Q: What does DFT (r2SCAN) give for the Hf-Fe-Co compound Hf₂FeCo₃ [P6₃/mmc]?
A: The N(E) within ~0.4 eV of EF is 0.921 states/eV per atom, the spin polarization around the Fermi energy is -31.05 % and the max. atomic spin moment ms is 2.728 μ_B.

Q: What does DFT (PBEsol) give for cesium magnesium cadmium antimonide (CsMg₃CdSb₃) [Pmm2]?
A: The lowest optical-branch frequency at the BZ center (negative for an imaginary mode) is 39.16 cm-1.

Task: estimate the r2SCAN+rVV10 result for SbBSe [R-3m] (+4.5% (0001) biaxial strain).
Answer: a-axis lattice constant 3.635 Å, lattice constant c 32.08 Å, density ρ 5.742 g/cm^3, average distance from each atom to its closest neighbor 2.526 Å, minimum first-shell coordination distance d_min of Se 2.737 Å and largest Se–ligand distance in the first coordination shell 2.737 Å

Q: What does MACE-MPA-0 (machine-learned potential) give for the Y-Co-Ag compound Y₈CoAg₂ [C2/m] (uniaxial strain ε = +0.75% along [001])?
A: The V/N is 26.7 Å³ per atom.